Na$_2$PS$_3$(110) [C2/m], 16.7 Å film
functional: PET-MAD-S 1.6 (machine-learned potential)
surface formation energy: 0.2 J/m2

rhombohedral bismuth(0001) [R-3m], 7.8 Å film
functional: PBEsol
surface formation energy: 0.3 J/m2
experiment: Bi (phase not stated): mean surface energy = 0.501 J/m² (509 to 518 K)

Al2Se3 [Cc], (010) surface, 10.0 Å film
functional: r2SCAN
surface formation energy: 0.5 J/m2

zirconium titanate (ZrTiO$_4$) [P2/c], (001)-oriented surface, 10.2 Å film
functional: PET-OMat-S (machine-learned potential)
surface formation energy: 1.0 J/m2

alpha-PbO2-type tin dioxide(100) [Pbcn], 4.8 Å film
functional: MACE-MPA-0 (machine-learned potential)
surface formation energy: 1.4 J/m2

AlGa$_3$As$_4$(010) [Cm], 8.1 Å film
functional: PET-OMat-S (machine-learned potential)
surface formation energy: 0.5 J/m2

AlGaO$_3$(10-11) [R-3], 8.1 Å film
functional: optB88-vdW
remark: doubtful: it includes the strain energy of another functional's geometry
surface formation energy: 2.1 J/m2

Si2N2O [Cmc21], (110) surface, 4.7 Å film
functional: PBEsol
surface formation energy: 1.9 J/m2

Al$_2$Ga$_3$P$_5$(11-20) [R3m], 7.8 Å film
functional: PBE
surface formation energy: 0.8 J/m2

In$_2$PSb(11-20) [R3m], 4.4 Å film
functional: SevenNet-l3i5 (machine-learned potential)
surface formation energy: 0.3 J/m2

Ru2GeSi [P21], (100) surface, 14.4 Å film
functional: PBE
surface formation energy: 1.8 J/m2

orthorhombic SnAg$_3$(100), 7.2 Å film
functional: PBE
remark: doubtful: it includes the strain energy of another functional's geometry
surface formation energy: 0.5 J/m2

lautite (CuAsS), (010)-oriented surface, 5.6 Å film
functional: PBEsol
surface formation energy: 0.5 J/m2

HfTa3 [Cmmm], (010) surface, 9.5 Å film
functional: PBEsol
surface formation energy: 2.2 J/m2

L10 NiPt [P4/mmm], (110) surface, 7.6 Å film
functional: vdW-DF-C09
remark: doubtful: it includes the strain energy of another functional's geometry
surface formation energy: 2.9 J/m2

Li$_4$SiGeO$_6$(010) [Cm], 14.2 Å film
functional: PBEsol
surface formation energy: 0.6 J/m2

Cu$_2$RbCsO$_4$(010) [Amm2], 10.2 Å film
functional: SevenNet-0 (machine-learned potential)
surface formation energy: 0.2 J/m2

NiRu [P4/mmm], (110) surface, 10.9 Å film
functional: PET-OMat-S (machine-learned potential)
surface formation energy: 2.5 J/m2

rock-salt ZnO [Fm-3m], (001) surface, 4.3 Å film
functional: PW91
remark: doubtful: it includes the strain energy of another functional's geometry
surface formation energy: 0.5 J/m2

Zn$_3$Cd$_2$S$_3$Se$_2$(11-20) [R3m], 7.9 Å film
functional: LAK
remark: doubtful: it includes the strain energy of another functional's geometry
surface formation energy: 0.4 J/m2

Mg2ZnO3 [Immm], (001) surface, 9.1 Å film
functional: WC
remark: doubtful: it includes the strain energy of another functional's geometry
surface formation energy: 2.3 J/m2

Mg2HgZnO4 [Amm2], (010) surface, 15.9 Å film
functional: revPBE+D3(BJ)
remark: doubtful: it includes the strain energy of another functional's geometry
surface formation energy: 1.0 J/m2

Pb3SSeTe [P3m1], (11-20) face, thickness t = 4.4 Å
functional: PET-OMAD-S (machine-learned potential)
surface formation energy: 0.3 J/m2

ScInN2 [P4/mmm], (110) surface, 11.4 Å film
functional: vdW-DF-cx
remark: doubtful: it includes the strain energy of another functional's geometry
surface formation energy: 1.2 J/m2